Calculations on Ta substituting for Ti in L12 TiCo3 (Pm-3m) (1 in 8) with PBEsol yield a substitution energy of 0.06 eV. Calculations on Hg substituting for Zn in Cu4Zn4Al (I4/mmm) (1 in 12) with SevenNet-l3i5 (machine-learned potential) yield a substitution energy of 0.88 eV. Calculations on P incorporated on the S sublattice (PS) (site 4 of 5) in ZrMo3S5Te3 (P3m1, trigonal) (1 out of 20) with PET-OMat-S (machine-learned potential) (remark: doubtful: it includes the strain energy of another functional's geometry) yield a substitution energy of 1.71 eV. Calculations on Li incorporated on the Cu sublattice (LiCu) in ZrAuCu (P-6m2, hexagonal) (1 out of 12) with SOGGA11 (remark: doubtful: it includes the strain energy of another functional's geometry) yield a substitution energy of -0.27 eV. With PET-OMat-S (machine-learned potential), we obtain for Pt incorporated on the Pd sublattice (PtPd) in 1T-palladium diselenide (P-3m1, trigonal) (1 out of 9) (remark: doubtful: it includes the strain energy of another functional's geometry) a substitution energy of -0.32 eV. Calculations on Sn incorporated on the Cr sublattice (SnCr) (next to 4 Cr and 4 Ti) in TiCr2Mn (F-43m, cubic) (1 out of 16) with AM05 (remark: doubtful: it includes the strain energy of another functional's geometry) yield a substitution energy of 1.01 eV. With optB88-vdW, we obtain for S incorporated on the N sublattice (SN) (site 5 of 5) in ordered Sc0.375In0.375Ga0.25N (C2/m, monoclinic) (1 out of 24) (remark: doubtful: it includes the strain energy of another functional's geometry) a substitution energy of 0.96 eV. Calculations on Cu incorporated on the Mg sublattice (CuMg) in Mg2LaZn3 (P6/mmm, hexagonal) (1 out of 12) with HSE06 yield a substitution energy of -0.15 eV.